According to r2SCAN meta-GGA, CaRh2SiB in Cmcm has a crystal density of 6.07 g/cc, an atomization energy per atom of 5.49 eV atom⁻¹ and a density of states at the Fermi level of 0.363 per eV per atom.